formula; symmetry; functional; shear modulus [GPa]; Young's modulus [GPa]
InNb4Ti; C2/m; r²SCAN; 49; 132